formula; space group; system; method; remark; result
Si2H6 adsorbed on Si-terminated CoSi2(111) precovered with 0.7 iPr-dad per nm²; -; 1.49 nm² cell, iPr-dad: 1,4-diisopropyl-1,4-diazabutadiene; rev-vdW-DF2; this method missed its lab check on clean surfaces; adsorption energy E_ads (negative = bound) -0.46 eV
one Mg atom filling a single Ti vacancy 0.8 Å beneath the Si/Ti-terminated (210) facet of TiSi; -; a > c > b; RPBE on rescaled rev-vdW-DF2 geometries; the same calculation in rev-vdW-DF2 missed its lab check on pure metals; "substitutional formation energy E_form (Mg supplied by solid magnesium, Ti removed to solid titanium) 1.40 eV; energy change on moving the impurity to this site from an equivalent site 5.1 Å below the surface -0.86 eV"
H at the (310)[001] Σ5 STGB of bcc W; -; interstitial, 1.26 solute atoms/nm²; r²SCAN; -; "minimum H-W distance 1.95 Å; Bader charge of the H solute -0.46 e; extra boundary-normal displacement of the grains compared with the clean boundary (positive = expansion) 0.01 Å"
additional B atom in a-Al60Ti40; -; in one cell, at the highest saddle of the easiest endless path, with nearby atoms Al 2.13, Al 2.18, Ti 2.23, Ti 2.46, Ti 2.55, Ti 2.58 Å away; r²SCAN; a learned potential made the glass; "rough estimate of the partial volume of boron 6.9 Å^3; change in net moment of the cell on inserting boron -0.27 Bohr magnetons; largest single-atom displacement in the host matrix (species: Al) 1.49 Å"
ordered Mg0.75Cd0.25Te; P-43m, #215; B in an interstitial position (B_i), alloy with ordered site occupancies; DD-RSH-CAM; "a lower state may be missing; spin-orbit coupling matters here, and is left out; a charge may not be stable; this method missed its lab check"; "(−/2−) charge transition level above the VBM 3.23 eV; (−/2−) charge transition level below the CBM 0.12 eV"
CH2CN(ads) → CHCN(ads) + H(ads) on Al/Cu-terminated η2-CuAl(001) in the b < c < a axis setting; -; -; RPBE//rev-vdW-DF2; not checked against measurements; reaction energy with each species adsorbed separately 0.43 eV
zinc-blende CdTe; F-43m; I on Te's site, in its lowest form at each charge; HSE; not checked against measurements; diagonal component of the isotropic elastic dipole tensor, P_11 = P_22 = P_33 (charge state +1, E_F at VBM, positive for lattice expansion) 3.7 eV
rhombohedral LiNbO3; R3c, #161; Cl in an interstitial position (Cl_i); HSE; "a lower state may be missing; the guest may have taken a host atom's site; a further charge may be stable; this method missed its lab check"; maximum stable charge state, q_max 5 e
splitting of adsorbed SiBr3Cl into adsorbed SiBr2Cl and one bromine adatom on the silicon-terminated (10-11) plane of hexagonal MoSi2; -; -; harmonic transition-state theory on RPBE//rev-vdW-DF2; the surface itself rearranges; "log10 of the backward rate constant in site⁻¹ s⁻¹ at 300 °C and unit coverages 2.6; reactive sticking coefficient at 300 °C (log10) -14.7"
SiClF3 adsorbed on Si-terminated HfSi(210) (axes b < c < a); -; -; detailed balance with unit sticking on optB88-vdW//rev-vdW-DF2; the same calculation in rev-vdW-DF2 missed its lab check on binding energies; "log10 of the thermal desorption rate constant k_des in s⁻¹ at 200 °C 10.9; log10 of the thermal desorption rate constant k_des in s⁻¹ at 300 °C 11.7; log10 of the thermal desorption rate constant k_des in s⁻¹ at 400 °C 12.2"
4H polytype of SiC (P6₃mc) with zinc substituted for 2.78% of its silicon atoms (1.3×10²¹ dopants per cm³); -; neutral dopants periodically arranged on hexagonal sites (4 C neighbors, symmetry 3m), undoped lattice constants from r2SCAN, SOC omitted; HSE06 on r²SCAN geometries; "not checked against measurements; another form is close in energy, and other methods may prefer it"; calculated gap between occupied and unoccupied bands of the doped supercell at the sampled k-points 0.098 eV
α-cristobalite SiO2 (101) with 4.9 Q3 silanols per nm²; -; one impact of a neutral 25 eV Ar atom, incident along the normal, aimed at a point 0.1 Å from the highest Si atom, on a line that passes 0.87 Å from O at the top and 1.68 Å from H 0.1 Å above the top, slab at 0 K, at the moment of the greatest force on the projectile; r²SCAN; "not checked against measurements; one trajectory, not a mean"; potential energy relative to the slab at rest and the projectile at infinity 6.62 eV